DFT results

Task: estimate the DFT-HSE06 result for interstitial H next to interstitial O in 4H-SiC [P63mc] (4H polytype, charge 0, spin 1/2, about C1 symmetry, nucleus: H with 1 C at 1.09 Å, part of the defect, 2.24 Å from the atom with the most spin) (remark: this charge is never the stable one).
Answer: isotropic ¹H hyperfine coupling a -1.04 MHz, axial ¹H hyperfine coupling b (A∥ = a + 2b) 1.59 MHz and net spin on the atom (in its Voronoi cell) 0.012 electrons

Q: What does r2SCAN on HSE06 geometries give for the H_i-C_N associate in wurtzite AlN [P63mc] (charge +1, spin 1/2, about Cs symmetry, nucleus: H with 1 C at 1.10 Å, part of the defect, 1.1 Å from the atom with the most spin)?
A: The isotropic ¹H hyperfine coupling a is -36.3 MHz, the axial ¹H hyperfine coupling b (A∥ = a + 2b) is -14.8 MHz and the net spin on the atom (in its Voronoi cell) is 0.051 electrons.

Q: What does r2SCAN on HSE06 geometries give for the H_i-H_i associate in rutile (TiO2) (charge 0, spin 1, about C1 symmetry, nucleus: H with 1 O at 0.98 Å, part of the defect, 3.69 Å from the atom with the most spin)?
A: The isotropic ¹H hyperfine coupling a is 0.01 MHz, the axial ¹H hyperfine coupling b (A∥ = a + 2b) is 0.44 MHz and the net spin on the atom (in its Voronoi cell) is 0.000 electrons.

Task: estimate the r2SCAN on HSE06 geometries result for the H_i-V_O associate in hexagonal La2O3 [P-3m1] (charge -2, spin 3/2, on the O site with 4 La at a mean 2.39 Å, about C3v symmetry, nucleus: H with 4 La at 2.33 to 2.44 Å, part of the defect, 3.63 Å from the atom with the most spin) (remark: the ground state is unsure).
Answer: isotropic ¹H hyperfine coupling a -4.56 MHz, axial ¹H hyperfine coupling b (A∥ = a + 2b) 1.81 MHz and net spin on the atom (in its Voronoi cell) 0.306 electrons

Task: estimate the DFT-HSE06 result for interstitial H in alpha-Al2O3 [R-3c] (charge 0, spin 1/2, about S6 symmetry, nucleus: H with 2 Al at 1.93 Å and 6 O at 2.03 Å, part of the defect and with the most spin) (remark: this charge is never the stable one).
Answer: isotropic ¹H hyperfine coupling a 1420 MHz, axial ¹H hyperfine coupling b (A∥ = a + 2b) 8.29 MHz, net spin on the atom (in its Voronoi cell) 0.661 electrons, net s spin on the atom (in its PAW sphere) 0.369 electrons and net p spin on the atom (in its PAW sphere) 0.001 electrons

Q: What does DD-PBE0 on HSE06 geometries give for the H_i-La_Hf associate in baddeleyite-type HfO2 (charge +1, spin 1/2, about C1 symmetry, nucleus: H with 1 O at 0.98 Å, 1 Hf at 2.33 Å and 1 La at 2.85 Å, part of the defect, 3.95 Å from the atom with the most spin)?
A: The isotropic ¹H hyperfine coupling a is -0.02 MHz, the axial ¹H hyperfine coupling b (A∥ = a + 2b) is 0.86 MHz and the net spin on the atom (in its Voronoi cell) is 0.000 electrons.

Q: What does DD-PBE0 on HSE06 geometries give for the H_i-C_N associate in beta-Si3N4 [P63/m] (charge -1, spin 1/2, on the N site with 3 Si at a mean 1.74 Å, about Cs symmetry, nucleus: H with 1 C at 1.11 Å, part of the defect, 4.66 Å from the atom with the most spin) (remark: this charge is never the stable one)?
A: The isotropic ¹H hyperfine coupling a is 14.9 MHz, the axial ¹H hyperfine coupling b (A∥ = a + 2b) is 0.85 MHz and the net spin on the atom (in its Voronoi cell) is 0.009 electrons.

Task: estimate the DFT-HSE06 result for the H_i-V_O associate in alpha-quartz GeO2 (charge 0, spin 1/2, about C1 symmetry, nucleus: H with 1 O at 0.98 Å, part of the defect, 3.39 Å from the atom with the most spin) (remark: this charge is never the stable one).
Answer: isotropic ¹H hyperfine coupling a -1.27 MHz, axial ¹H hyperfine coupling b (A∥ = a + 2b) -1.65 MHz and net spin on the atom (in its Voronoi cell) 0.003 electrons